Crystal & Space group & Theory & Atomic volume [Å^3/atom] \\
\hline
Ta3C2S2 & P3m1 & r²SCAN & 14.8 \\